Computed values

crystal & symmetry & case & theory & remark & result \\
\hline
Cu14MgO16 & P-1 & (001) surface & r2SCAN+U+rVV10 & - & ionization energy 6.74 eV \\
PrUP2 & P4/mmm & - & r2SCAN meta-GGA & 4f moments left out & magnetic moment 0.67 μB per atom \\
Ba10CuB5N12 & P4/mmm & - & r2SCAN meta-GGA & - & formation energy -1.06 eV per atom \\
Y3Sc2Ga3O12 & Ia-3d & - & a learned potential, on slabs that it relaxed and DFT didn't & - & mean surface energy of the equilibrium shape, from slabs that a learned potential relaxed and DFT didn't 1.90 J/m²; share of the equilibrium shape on its main form of face, from slabs that a learned potential relaxed and DFT didn't 69 %; flatness of the equilibrium shape, from slabs that a learned potential relaxed and DFT didn't 1; elongation of the equilibrium shape, from slabs that a learned potential relaxed and DFT didn't 1; sphericity of the equilibrium shape, from slabs that a learned potential relaxed and DFT didn't 0.97 \\
KNaSrTeI2 & Ibam & - & r2SCAN+rVV10 & - & density-of-states mass of the electrons 0.85 mₑ; density-of-states mass of the holes 3.26 mₑ; electrons' least distance to the next band, among the states near their edge 0.04 eV; electron mass in the lightest direction 0.34 mₑ; electron mass in the heaviest direction 5.18 mₑ; distance from the electrons' edge to the other spin's 0.00 eV \\
K2Se2 (dipotassium diselenide) & P-62m & - & r2SCAN+rVV10 & - & formation energy -1.11 eV per atom \\
MnAuHg & I4mm & - & OFR2 & - & volume 17.6 Å³ per atom \\
BaSr(O2)2 & C2/m & - & r2SCAN meta-GGA & - & bulk modulus 56 GPa \\
Ca3V17O20 & R-3m & - & r2SCAN+U & - & magnetic moment 0.00 μB per atom \\
Sc3MgN & Pm-3m & - & r2SCAN meta-GGA & - & formation energy -0.90 eV per atom \\
LaRhAsO & P4/nmm & (102) surface & r2SCAN meta-GGA & - & adsorption energy of whole H2 in r2SCAN -0.11 eV \\
NaAcTeSe & R3m & - & r2SCAN+rVV10 & - & density 5.73 g/cm³; energy above competing phases 17 meV/atom; cohesive energy 4.36 eV/atom \\
LuAl3Te6 & P-31c & (30-31) surface & r2SCAN+rVV10 & - & surface energy 0.41 J/m² \\
CaNi2As2 & I4/mmm & (103) surface, spin-unpolarized & r2SCAN meta-GGA & - & surface energy 0.66 J/m² \\
YCuMgS3 & Pnma & - & r2SCAN meta-GGA & - & formation energy -1.57 eV per atom \\
Mg2HfZrN4 & R-3m & - & r2SCAN meta-GGA & - & magnetic moment 0.00 μB per atom \\
La3Si6N11 & P4bm & - & HSE06 hybrid DFT & - & formation energy -1.42 eV per atom \\
Ba2O & Ibam & (010) surface & r2SCAN+rVV10 & - & work function 2.47 eV \\
BaEuO2 & R-3m & (0001) surface & r2SCAN meta-GGA & - & surface energy 0.72 J/m² \\
Ca3Au & Pnma & (010) surface & r2SCAN meta-GGA & - & surface energy 0.53 J/m² \\
Cs2Cd3S4 & Ibam & - & r2SCAN+rVV10 & - & shear modulus 14 GPa; Young's modulus 37 GPa \\
Ba2TeS & R-3m & neutral S monovacancy & r2SCAN+rVV10 & - & change of the net moment by a vacancy 0.93 μB \\
Th5N6H2 & R-3m & - & r2SCAN meta-GGA & - & density 9.88 g/cm³; energy above competing phases 18 meV/atom; cohesive energy 6.50 eV/atom \\
PrB4 (praseodymium tetraboride) & P4/mbm & (221) surface & RPBE & - & adsorption energy of N by RPBE -1.14 eV \\
Rb7Al6Si6 & Fmmm & - & r2SCAN+rVV10 & - & density 2.04 g/cm³; energy above competing phases 37 meV/atom; cohesive energy 3.09 eV/atom; states at Fermi level 0.27 per eV per atom \\
Th2Ta2O9 & C2221 & - & r2SCAN meta-GGA & - & magnetic moment 0.00 μB per atom \\
Ba4La2Cu4Ta2O17 & P4/mmm & - & r2SCAN meta-GGA & - & magnetic moment 0.00 μB per atom \\
K3Yb2(PO4)3 & Ia-3d & - & r2SCAN meta-GGA & - & shear modulus 51 GPa; Young's modulus 130 GPa \\
Ga4Sn3O12 & C2/m & - & HSE06 hybrid DFT & - & volume 11.7 Å³ per atom \\
Ag3SF & P1 & - & r2SCAN+rVV10 & - & formation energy -0.57 eV per atom \\
ZnTi2O4F2 & C2 & (10-1) surface & r2SCAN meta-GGA & - & surface energy 0.76 J/m² \\
NaLaHf2O6 & Pmn21 & - & r2SCAN meta-GGA & - & formation energy -3.52 eV per atom \\